{"compound": "C6H4Cl2CoN2", "space_group": "Pnma", "method": "r²SCAN+rVV10", "Co-site Vzz [×10²¹ V/m²]": 10.5, "(Vxx − Vyy)/Vzz at the Co site": 0.41, "Co NQCC (absolute value) [MHz]": 107, "highest nuclear quadrupole resonance frequency of cobalt [MHz]": 22.5}
{"compound": "Tl3Pb2NpSe6", "space_group": "C2/m", "method": "r²SCAN+rVV10", "Pb-site Vzz [×10²¹ V/m²]": 1.61, "(Vxx − Vyy)/Vzz at the Pb site": 0.33}
{"compound": "Li3Al(BO3)2", "space_group": "P-1", "method": "r2SCAN", "Al-site Vzz [×10²¹ V/m²]": -1.78, "(Vxx − Vyy)/Vzz at the Al site": 0.71, "Al NQCC (absolute value) [MHz]": 6.30, "highest nuclear quadrupole resonance frequency of aluminum [MHz]": 1.75}
{"compound": "Ba2CeFeO6", "space_group": "Fm-3m", "method": "r²SCAN+U", "Ba-site Vzz [×10²¹ V/m²]": 0.00, "Ce-site Vzz [×10²¹ V/m²]": 0.00, "Fe-site Vzz [×10²¹ V/m²]": 0.00, "O-site Vzz [×10²¹ V/m²]": 6.00, "(Vxx − Vyy)/Vzz at the O site": 0.00, "O NQCC (absolute value) [MHz]": 3.71}